| Crystal | Symmetry | Theory | Result |
|---|---|---|---|
| rhombohedral BaFe3(CO3)4 | R3 | r²SCAN+U | elastic constant (C15) 9.5 GPa |
| orthorhombic Sc7Ir2Se2 | Imm2 | r2SCAN | bulk modulus 93 GPa |
| tetragonal CdSb2 | I4122 | r²SCAN with spin–orbit coupling | valence spin splitting 2 meV; valence spin splitting coefficient α 0.24 eV Å; conduction spin splitting 2 meV; conduction spin splitting coefficient α 0.30 eV Å |
| Mn(SO4)2·2H2O | P-1 | r²SCAN+U+rVV10 | formation energy -1.38 eV per atom |
| Ru2PtAl3 | P4/mmm | r2SCAN | formation energy -0.90 eV per atom |
| LiBaCeCl6 | P-31c | HSE06 | calculated band gap 4.83 eV |
| NaCl-type thulium monosulfide | - | r2SCAN | plasma frequency 7.33 eV; rms Fermi velocity 9.85 ×10⁵ m/s; resistivity times mean free path 9.54 ×10⁻¹⁶ Ω m² |
| cubic BiCu3Ni4O12 | Im-3 | r²SCAN+U | shear modulus 90.9 GPa; Young's modulus 237 GPa; Poisson ratio 0.30; density 7.25 g/cm³; hydrostatic bulk modulus 201 GPa; universal anisotropy index 0.00 |
| Ni2TiSn | P63/mmc | r2SCAN | mean interband ε2 from 800 to 2500 nm 25 |
| tetragonal La2Zn2SbAsO2 | P4mm | r2SCAN | bulk modulus 70 GPa |
| C18H16BrN | P-1 | r²SCAN+rVV10 | elastic constant (C44) 2.4 GPa; elastic constant (C55) 6.4 GPa; elastic constant (C66) 3.8 GPa; elastic constant (C14) 0.0 GPa; elastic constant (C15) 2.6 GPa; elastic constant (C16) -0.5 GPa |
| rhombohedral AgV(SO4)2 | R-3 | HSE06 | sizes of the largest moments within atomic spheres (V) 1.58 μB |
| tetragonal Na2CdSiS4 | I-4 | r2SCAN | mean Bader basin volume (Na) 10.6 Å³; mean Bader basin volume (Cd) 20.6 Å³; mean Bader basin volume (Si) 5.8 Å³; mean Bader basin volume (S) 36.3 Å³ |
| monoclinic Ni8GeAs2 | C2/m | r2SCAN | unscreened plasma energy of free electrons 3.67 eV; least unscreened plasma energy over polarisations 3.04 eV; lowest plasmon 18.81 eV; plasmonic quality −ε1/ε2 at 633 nm 0.25; sunlight absorbed by an opaque piece 41 %; daylight through a 10 nm film 29 % |
| orthorhombic Hf6CuZn5 | Immm | r2SCAN | states at Fermi level with spin-orbit coupling 0.56 per eV per atom; cohesive energy with spin-orbit coupling 4.15 eV/atom |
| monoclinic C2H8NO2P | P21/c | HSE06 | calculated least direct gap 7.13 eV; calculated band gap with spin-orbit coupling 6.74 eV |